Compound & Space group & System & Functional & Remark & Result \\
\hline
monoclinic intermetallic Pd3Au3Hg2Cd5 & No. 12 & (001) slab & RPBE & relaxed again to a volume 9% larger than its try's & ΔE_O (RPBE) 2.21 eV; RPBE adsorption energy of OOH 4.28 eV; E_ads(O) − E_ads(OOH) (RPBE) -2.07 eV \\
monoclinic sodium bismuth copper oxide Na2BiCu4O8 & No. 13 & (120) slab, slab: large & RPBE & relaxed again to an a axis 11% longer than its try's & ΔE_O (RPBE) 2.76 eV; RPBE adsorption energy of OOH 4.05 eV; E_ads(O) − E_ads(OOH) (RPBE) -1.29 eV \\
orthorhombic manganese germanide Mn11Ge8 & No. 62 & (100) slab & RPBE & - & ΔE_O (RPBE) -0.58 eV \\
MnPd2 & Pnma & (013) surface & RPBE & - & ΔE_O (RPBE) 0.16 eV; RPBE adsorption energy of CO -1.45 eV; E_ads(O) − E_ads(CO) (RPBE) 1.62 eV \\
orthorhombic intermetallic Co3Pt7Ga2 & No. 71 & (132) slab, slab: large & RPBE & - & ΔE_O (RPBE) 0.71 eV \\
monoclinic intermetallic TiAgAl & No. 10 & (001) slab, slab: large & RPBE & - & ΔE_O (RPBE) 1.94 eV \\
tetragonal intermetallic Pd2Cu10AgAu11 & No. 123 & (001) slab & RPBE & - & ΔE_O (RPBE) 2.72 eV; RPBE adsorption energy of OOH 4.32 eV; E_ads(O) − E_ads(OOH) (RPBE) -1.60 eV \\
BaRu6O12 & P4/n & (100) surface & RPBE & - & ΔE_O (RPBE) 0.52 eV; ΔE_C (RPBE) 2.55 eV; difference in energy of adsorption (C minus O) at the GGA-RPBE level 2.03 eV \\
ScCoSi & Pnma & (101) surface & RPBE & - & ΔE_O (RPBE) -1.84 eV; RPBE adsorption energy of NH -0.83 eV; E_ads(O) − E_ads(NH) (RPBE) -1.02 eV \\
rhombohedral platinum selenide Pt2Se3 & No. 166 & (0001) slab & RPBE & - & ΔE_O (RPBE) 2.45 eV; RPBE adsorption energy of OOH 5.13 eV; E_ads(O) − E_ads(OOH) (RPBE) -2.69 eV \\
tetragonal sodium aluminum silicide NaAlSi & No. 129 & (001) slab & RPBE & - & ΔE_O (RPBE) -0.65 eV \\
rhombohedral neptunium molybdenum sulfide NpMo6S8 & No. 148 & (11-20) slab & RPBE & - & ΔE_O (RPBE) -0.14 eV; RPBE adsorption energy of CO -0.99 eV; E_ads(O) − E_ads(CO) (RPBE) 0.85 eV \\
tetragonal thallium silver telluride TlAgTe2 & No. 129 & (001) slab & RPBE & relaxed again to a c axis 9% longer than its try's & ΔE_O (RPBE) 1.89 eV \\
MoRu7 & P-6m2 & (0001) surface & RPBE & - & ΔE_O (RPBE) -0.81 eV; ΔE_C (RPBE) 1.05 eV; difference in energy of adsorption (C minus O) at the GGA-RPBE level 1.86 eV \\
orthorhombic RuN2 (ruthenium dinitride) & No. 58 & (101) slab & RPBE & - & ΔE_O (RPBE) 1.51 eV; RPBE adsorption energy of CO -1.40 eV; E_ads(O) − E_ads(CO) (RPBE) 2.90 eV \\
orthorhombic intermetallic NbCuAg & No. 67 & (001) slab, slab: large & RPBE & - & ΔE_O (RPBE) 2.23 eV \\
CuPt7Sn8Te8 & P1 & (101) surface, slab: large & RPBE & - & ΔE_O (RPBE) 0.63 eV; RPBE adsorption energy of CO -0.61 eV; E_ads(O) − E_ads(CO) (RPBE) 1.24 eV \\
FeB-type HfSi & Pnma & (210) surface & RPBE & - & ΔE_O (RPBE) -1.31 eV \\
InAlSe2 & I4/mcm & (100) surface & RPBE & relaxed again to a volume 14% larger than its try's & ΔE_O (RPBE) 0.79 eV; RPBE adsorption energy of CO -0.03 eV; E_ads(O) − E_ads(CO) (RPBE) 0.82 eV \\
monoclinic intermetallic TaAgAl & No. 10 & (001) slab, slab: large & RPBE & - & ΔE_O (RPBE) 2.23 eV \\
rhombohedral chromium rhodium oxide CrRhO3 & No. 148 & (01-12) slab & RPBE & - & ΔE_O (RPBE) 0.52 eV; RPBE adsorption energy of CO -1.83 eV; E_ads(O) − E_ads(CO) (RPBE) 2.35 eV \\
orthorhombic intermetallic Sc2Nb5Ga3Al20 & No. 65 & (010) slab, slab: large & RPBE & - & ΔE_O (RPBE) -1.31 eV; RPBE adsorption energy of OH -1.05 eV; E_ads(O) − E_ads(OH) (RPBE) -0.25 eV \\
trigonal titanium cadmium zinc boride Ti4Cd3ZnB7 & No. 164 & (0001) slab & RPBE & - & ΔE_O (RPBE) 1.32 eV \\
orthorhombic intermetallic DyTiFe11 & No. 44 & (011) slab & RPBE & - & ΔE_O (RPBE) -1.61 eV; ΔE_C (RPBE) 1.86 eV; difference in energy of adsorption (C minus O) at the GGA-RPBE level 3.47 eV \\